Simulation summary

According to RPA@r2SCAN, CuAg$_{3}$Sb$_{4}$ [Cm] (remark: doubtful: it includes the strain energy of another functional's geometry) has an enthalpy of mixing ΔH$_{mix}$ from the Cmcm end members AgSb and CuSb of 19.74 meV/atom.
According to DFT (r2SCAN), CuAgSb$_{2}$ [Pm] (remark: doubtful: it includes the strain energy of another functional's geometry) has an enthalpy of mixing ΔH$_{mix}$ from the Cmcm end members AgSb and CuSb of 34.00 meV/atom.